{"formula": "cubic Pt (111) on monoclinic TaTe₂ (20-1)", "xc": "r2SCAN+rVV10", "work of separation per unit area [J/m²]": 1.59, "closest atomic contact across the interface [Å]": 2.55, "ΔΦ (film relative to the substrate) [eV]": 0.901}
{"formula": "2D heterostructure PtSeS/MoTe₂", "xc": "HSE06 with r2SCAN's spin-orbit shift", "calculated E_g(bottom layer) [eV]": 1.37, "calculated E_g(top layer) [eV]": 2.11}
{"formula": "orthorhombic YF₃ (010) deposited on cubic GaP (110)", "xc": "r2SCAN+rVV10 with HSE06 band edges", "ΔE_v (film relative to the substrate) [eV]": -5.25, "ΔE_c (film relative to the substrate) [eV]": 2.85}
{"formula": "cubic VIr₃ (111) on hexagonal MoS₂ (0001)", "xc": "r2SCAN+rVV10", "remark": "this method failed a lab check: work of separation", "work of separation per unit area [J/m²]": 1.63}
{"formula": "cubic LaTe (100) on cubic LaSb (100)", "xc": "r2SCAN+rVV10", "work of separation per unit area [J/m²]": 1.39, "closest atomic contact across the interface [Å]": 3.19, "ΔΦ (film relative to the substrate) [eV]": -1.11}
{"formula": "orthorhombic CuTe (001) on cubic Au (111)", "xc": "r2SCAN+rVV10", "work of separation per unit area [J/m²]": 0.712, "closest atomic contact across the interface [Å]": 2.83, "ΔΦ (film relative to the substrate) [eV]": -0.478}
{"formula": "Pr3Rh2Tl3", "sg": "P-62m", "xc": "r2SCAN", "remark": "the crystal is unstable", "energy released on reaction with solid magnesium [eV per Mg atom]": 0.40}
{"formula": "cubic RbI (110) on orthorhombic Sr₃GeO (100)", "xc": "r2SCAN+rVV10", "work of separation per unit area [J/m²]": 0.488, "closest atomic contact across the interface [Å]": 3.56, "interface dipole [eV]": -0.692}
{"formula": "cubic Al (111) on cubic InAs (110)", "xc": "r2SCAN+rVV10", "closest atomic contact across the interface [Å]": 2.52, "interface dipole [eV]": -0.241}
{"formula": "tetragonal BaO₂ (001) covered by trigonal Ta₂C (0001), coincidence cell 2", "xc": "r2SCAN+rVV10 with HSE06 band edges", "remark": "this method failed a lab check: a barrier's change between two metals on one substrate", "Schottky barrier to the conduction band [eV]": 3.15, "Schottky barrier to the valence band [eV]": 0.709}
{"formula": "monoclinic Ni₃Sn₄ (100) on monoclinic Nb₆C₅ (110)", "xc": "r2SCAN+rVV10", "work of separation per unit area [J/m²]": 3.05, "closest atomic contact across the interface [Å]": 1.91, "ΔΦ (film relative to the substrate) [eV]": 1.10}
{"formula": "TiN (001)–rock salt-type KBr (110) interface", "xc": "r2SCAN+rVV10", "remark": "this method failed a lab check: a work of adhesion's change between two substrates", "interface separation energy [J/m²]": 0.360, "work of adhesion (limited to the metal's work of cohesion) [J/m²]": 0.364, "wetting angle θ [deg]": 143}